| compound | space group | system | functional | remark | result |
|---|---|---|---|---|---|
| Nb | Im3̄m | Ir_Nb at the unstable stacking fault along the 1/2[11̄1] slip path on (110) | DFT (r2SCAN) | - | net atomic charge of Ir from Bader analysis, site nearest the fault plane -1.94 e; nearest-neighbour distance of Ir at the site closest to the fault plane 2.706 angstrom; Q_Bader(Ir), far from the fault -1.96 e; distance between Ir and its closest neighboring atom, far from the fault 2.819 angstrom; relaxation volume Ω_rel in the bulk-like region distant from the fault -5.7 Å³ |
| RuSi | Pm3̄m | free-standing (110) slab, 0.82 nm thick,, thickness of 4 atomic planes | PBEsol on rescaled r²SCAN geometries | this method missed its lab check on elements' work functions | work function Φ 5.01 eV |
| N2 adsorbed on Ru(0001), with a quarter layer of O in hcp hollows (2×2) | - | coverage 0.99 per nm², intact | vdW-DF2 | - | shortest bond length between an N atom of the adsorbate and an Ru atom of the surface 2.08 angstrom |
| polar orthorhombic ZrO₂ (space group 29) with cation-site Y at 6.25% and compensating O vacancies on 1.56% of the O sublattice | - | single-domain (001) epitaxial film at -2% in-plane biaxial strain, single Zr₃₀Y₂O₆₃ SQS, 1 ∥ long axis, 3 ∥ polarization defined relative to the fluorite phase | DFT (PBEsol) | not checked against measurements; functionals disagree widely | piezoelectric tensor component e33 -0.82 C/m² |
| SiClCH₃* → CH₃* + SiCl* on Si-terminated tetragonal MoSi₂(112) | - | - | rev-vdW-DF2 | this method missed its lab check | energy barrier for the surface reaction from the adsorbed initial state 1.25 eV |
| amorphous In-Zn mixed oxide with a molar In-to-Zn ratio of 5:1 | - | O atom (bonded to 1 In and 2 Zn; 3.18 Å from the defect) at an O vacancy (charge 0; the missing O was bonded to 1 In and 2 Zn; nearest metals In at 1.7 Å, Zn at 1.7 Å, Zn at 2.6 Å, In at 3.5 Å and In at 3.6 Å) | HSE06 on r²SCAN geometries | such values missed their lab check; a learned potential made the glass | C_Q (e²qQ/h) of ¹⁷O 4.43 MHz |
| ZnGaInO₄ | P2/m | substitutional W on the In site complexed with a missing In atom, Ga and Zn ordered in rows, charge +1, spin 1/2, on the In site with 6 O at a mean 2.19 Å and the In site with 6 O at a mean 2.19 Å, about C1 symmetry, nucleus: In with 6 O at 2.14 to 2.22 Å, 5.06 Å from the atom with the most spin | hybrid DFT (HSE06) | the isotropic part lacks core polarization | isotropic hyperfine coupling constant a_iso for ¹¹⁵In -5.49 MHz; ¹¹⁵In anisotropic HF coupling A_aniso (A∥ = A_iso + 2A_aniso) 0.28 MHz |
| amorphous indium gallium zinc oxide with an atomic ratio of In:Ga:Zn = 3:1:2 | - | Zn atom (bonded to 5 O; to 6 O without the defect; 2.55 Å from the defect) at interstitial H (charge -1; as H on metal; nearest metals Zn at 1.6 Å, In at 2.1 Å, Zn at 2.6 Å, Zn at 2.7 Å and Zn at 3.1 Å) | DFT (r2SCAN) | such values missed their lab check; a learned potential made the glass; usually not the lowest form at this charge | ⁶⁷Zn C_Q 19.9 MHz; η_Q 0.85 |